compound & symmetry & system & theory & remark & result \\
\hline
ClF$_3$ adsorption complex on OH-covered amorphous InGaZnO$_4$, with 6.9 OH groups/nm² & - & 0.86 intact molecules per nm² & r2SCAN+rVV10 & one small patch, and a learned potential made the glass; the surface is metastable, as it has a lower form; at best metastable, as a reacted form is lower in r2SCAN+rVV10 & shortest Cl(adsorbate)-O(surface) bond length 2.10 Å; length of the shortest O-H···F H-bond, measured from the surface H atom to the acceptor 2.02 Å; maximum change in Cl–F bond length upon adsorption 0.170 Å \\
loss of one O atom from adsorbed MoOCl to the surface, forming MoCl* and O*, on Si-terminated Mo$_5$Si$_3$(110) & - & - & rev-vdW-DF2 & this method missed its lab check; the saddle has no imaginary mode on a rigid slab & E$_a$ from the adsorbed reactant 0.21 eV \\
rock-salt zirconium mononitride & Fm$\bar{3}$m & substitutional In on the Zr site & RPBE & not checked against measurements & Ω$_{rel}$ 2.6 Å^3; rate of change of formation energy with (001) in-plane biaxial tensile strain -60 meV/%; slope of defect formation energy vs. axial tensile strain, uniaxial stress in the [100] direction -25 meV/% \\
Ru (ruthenium metal) & P6$_3$/mmc & substrate-free layer, 1.71 nm thick, parallel to the (0001) plane, 8 atomic planes, ordered array of 7.9 N adatoms per nm² on the upper surface & RPBE on rescaled r2SCAN geometries & this method missed its lab check on elements' work functions & WF (avg. of top and bottom faces) 5.25 eV \\
amorphous Si$_3$N$_4$ with surface densities of 4.3 NH$_2$ and 4.3 NH per nm² & - & reaction [C2H3O2]* + WF6 → F* + [C2H3O2]WF5 at a full inhibitor layer of acetic acid (bound by AcOH + NH2* → C2H3O2* + NH3; 4.3 per nm²), less one molecule per cell,, A = 1.16 nm², P = 10 Pa & transition-state theory on rev-vdW-DF2//r2SCAN+rVV10 & not checked against measurements; a higher saddle may lie on the way; an unconfirmed saddle; its edge-sharing tetrahedra may be unusually reactive; one patch of a glass that a learned potential made; the by-product is still bonded; the slab has a lower form; with estimated vibrations & log10 of net reaction events per site per second at 250 °C, disregarding competing reactions -10.9; log10 of net reaction events per site per second at 400 °C, disregarding competing reactions -8.6; log10 of net reaction events per site per second at 550 °C, disregarding competing reactions -7.0 \\
amorphous SiO$_2$ with 4.1 OH groups/nm² & - & O atom (in a molecule with no bond to the surface; bonded to C and Si; accepting an H bond from O; one of 2 alike) of intact adsorbed SiPh(OMe)3, at a coverage of 0.69/nm² & PBEsol ΔSCF on r2SCAN+rVV10 geometries & its lab check passed, but had no case like this; one small patch, and a learned potential made the glass; the surface is metastable, as it has a lower form & O 1s core-level binding energy (CLBE, from the surface's pre-adsorption vacuum level, aligned to one measured peak) 538.28 eV; ΔBE(O 1s) vs. the substrate peak 0.12 eV \\
silicon-I & - & O interstitial next to Pt on a lattice site, charge -1, spin 1/2, about Cs symmetry, nucleus: Pt with 4 Si at 2.29 to 2.34 Å, part of the defect and with the most spin & DD-PBE0 on HSE06 geometries & transition-metal guests' couplings missed their lab check; sensitive to the k-mesh; much of the isotropic part may be the PAW potential's error; rough, as it's sensitive to the k-mesh; the orbital term is left out, and may be large & isotropic ¹⁹⁵Pt hyperfine coupling constant A$_{iso}$ -317 MHz \\
clean (110) facet of Mo & - & reaction MoO2Br2 → MoO2Br* + Br* at a full inhibitor layer of acetic acid (bound by AcOH → C2H3O* + O* + ½ H2; 3.9 per nm²), less one molecule per cell,, A = 1.54 nm², P = 10 Pa & transition-state theory on optB88-vdW//r2SCAN+rVV10 & not checked against measurements; an unconfirmed saddle; the product can fall back, so it assumes a further step that takes 1 s; with estimated vibrations & log10 of net reaction events per site per second at 250 °C, disregarding competing reactions 1.6; log10 of net reaction events per site per second at 400 °C, disregarding competing reactions 1.3; log10 of net reaction events per site per second at 550 °C, disregarding competing reactions 1.0 \\
Ti-site-substituted BaTiO$_3$ in the perovskite structure (1 Ge per 8 f.u.) & - & fully relaxed, space group R3m, pseudocubic a ≤ b ≤ c, single-domain response at constant strain, 0 K & DFT (LDA) & the same calculation in r2SCAN+rVV10 missed its lab check; seems to include a switch that may be irreversible; the cell is polar, so this may be a frozen ferroelectric's response & effective dielectric constant along the c axis over a ±1 MV/cm field range 206; ΔP$_c$ at 1 MV/cm (E ∥ c, stiffer sense) 6.70 μC/cm2; electrostatic energy density stored under a c-axis field of 1 MV/cm in the stiffer sense 3.00 J/cm³; field-induced polarisation along c at 1 MV/cm, softer sense 29.52 μC/cm2; energy stored per unit volume at 1 MV/cm with the field along c in the more easily polarised sense 3.66 J/cm³ \\
AlMe3 adsorbed on bare anatase TiO2(001) & - & 0.78 intact molecules per nm² & RPBE-D3//r2SCAN+rVV10 & not checked against measurements; the real surface's reconstruction is left out; counts from the monomer, though the vapour can be largely dimers; at best metastable, as a reacted form is lower in r2SCAN+rVV10; a bond of the surface opens & E$_{ad}$ (negative values indicate attraction to the surface) -2.13 eV \\
MeOH adsorbed on fluorinated α-Al2O3(0001), with 15.3 bridging F per nm² & - & 0.73 intact molecules per nm² & RPBE-D3//r2SCAN+rVV10 & not checked against measurements & E$_{ad}$ (negative values indicate attraction to the surface) -0.19 eV \\
the gas-phase reaction ReCp(CO)2(PH3) → ReCp(CO)(PH3) + CO & - & - & r2SCAN-D4//PBE0-D3(BJ) & not checked against measurements; a ground state's spin is unsure & bond dissociation energy at 298 K (as an enthalpy) 321.4 kJ mol⁻¹ \\
gas-phase addition of H$_2$ to OsO$_4$ to form OsH(O)$_3$(OH) & - & - & transition-state theory with Eckart tunneling on r2SCAN-D4//ωB97X-D3(BJ) & not checked against measurements; may be far slower at low pressure & log10 of the high-pressure-limit rate constant (cm³ molecule⁻¹ s⁻¹) at 100 °C -39.4; log10 of the high-pressure-limit rate constant (cm³ molecule⁻¹ s⁻¹) at 200 °C -34.2; log10 of the high-pressure-limit rate constant (cm³ molecule⁻¹ s⁻¹) at 300 °C -30.4; log10 of the high-pressure-limit rate constant (cm³ molecule⁻¹ s⁻¹) at 400 °C -27.7 \\
isolated neutral Ti–Cs diatomic system & - & head-on approach along the lowest potential curve found, at the stated c.m. energy & scalar-relativistic Hartree-Fock & not checked against measurements & classical turning point at 3 eV 2.383 Å; classical turning point at 10 eV 1.889 Å; classical turning point at 30 eV 1.532 Å; classical turning point at 100 eV 1.172 Å; classical turning point at 300 eV 0.888 Å; classical turning point at 1000 eV 0.617 Å \\
clean TiN(100) surface & - & reaction Ru(dmbd)(CO)3 → Ru(CO)3* + dmbd* (Ru(dmbd)(CO)3 = tricarbonyl(2,3-dimethylbutadiene)ruthenium), A = 1.16 nm², P = 10 Pa & transition-state theory on r2SCAN+rVV10 & this method missed its lab check on sticking probabilities; crowded by its periodic images; from a constrained structure, not a true saddle; with estimated vibrations & log10 of net reaction events per site per second at 150 °C, disregarding competing reactions 4.0; log10 of net reaction events per site per second at 250 °C, disregarding competing reactions 4.1; log10 of net reaction events per site per second at 350 °C, disregarding competing reactions 4.1; log10 of net reaction events per site per second at 450 °C, disregarding competing reactions 3.5 \\
reaction Rh(acac)(cod)* → Rh(cyclo[CH2CH2CHCHCH2CHCHCH])(acac)* + H* on Rh(111) & - & acac: acetylacetonate, cod: 1,5-cyclooctadiene & RPBE//rev-vdW-DF2 & the reactant is unbound in this method, so this means little & E$_a$ from the adsorbed reactant 1.06 eV \\